Simulation summary

We ran DFT (r2SCAN) on P_{Hf} in monoclinic HfO2 [P21/c] (charge -1, C1 symmetry, atom: the defect's P, with 3 O as neighbours) and found that its single-atom spring constant k_max along the stiffest direction with all other atoms clamped is 30.6 eV/Å², its middle eigenvalue of the on-site force-constant matrix with all other atoms held fixed is 27.6 eV/Å² and its on-site force constant along the softest direction (all other atoms fixed) is 22.0 eV/Å². We ran DFT (r2SCAN) on Mg_{Si}–Mg_{Si} in 4H-SiC (4H polytype, charge -1, C1 but nearly Cs symmetry, atom: the defect's Mg, with 4 C as neighbours) (remark: the ground state's spin is unsure; a nearby empty level may soften the modes too much) and found that its single-atom spring constant k_max along the stiffest direction with all other atoms clamped is 13.9 eV/Å², its middle eigenvalue of the on-site force-constant matrix with all other atoms held fixed is 11.5 eV/Å² and its on-site force constant along the softest direction (all other atoms fixed) is 10.5 eV/Å².